Computed values

With r2SCAN meta-GGA, we obtain for RhZr3Sc3Te2 (P-62m) a net spin magnetic moment including spin–orbit interaction of 1.01 μB per formula unit.

Calculations on SnLa5Si2 (I4/mcm) with r2SCAN meta-GGA yield a net spin magnetic moment including spin–orbit interaction of 1.13 μB per formula unit.

Calculations on NiPt2 (Pm) with r2SCAN meta-GGA yield a net spin magnetic moment including spin–orbit interaction of 1.46 μB per formula unit.

With r2SCAN meta-GGA, we obtain for Y12Cu5Sn (Immm) a net spin magnetic moment including spin–orbit interaction of 0.71 μB per formula unit.

Calculations on Rb3CeU2O9 (P3m1) with r2SCAN+U yield a net spin magnetic moment including spin–orbit interaction of 0.94 μB per formula unit.

With r2SCAN meta-GGA, we obtain for Ga4Ru5Ta (P4/mmm) a net spin magnetic moment including spin–orbit interaction of 0.35 μB per formula unit.

With r2SCAN meta-GGA, we obtain for AuY2Ge2 (C2/m) a net spin magnetic moment including spin–orbit interaction of 0.32 μB per formula unit.

Calculations on PtCa6Sb2 (P-62m) with r2SCAN+rVV10 yield a net spin magnetic moment including spin–orbit interaction of 0.59 μB per formula unit.

Calculations on La2YRh4Sb3 (P-4m2) with r2SCAN meta-GGA yield a net spin magnetic moment including spin–orbit interaction of 0.89 μB per formula unit.

With r2SCAN meta-GGA, we obtain for Re3Cu4CaSr8O24 (Pm-3m) a net spin magnetic moment including spin–orbit interaction of 1.00 μB per formula unit.

With r2SCAN meta-GGA, we obtain for Sc6AuO12 (R-3) a net spin magnetic moment including spin–orbit interaction of 0.98 μB per formula unit.

With r2SCAN meta-GGA, we obtain for Sn2Rh3Hf2 (R3m) a net spin magnetic moment including spin–orbit interaction of 0.96 μB per formula unit.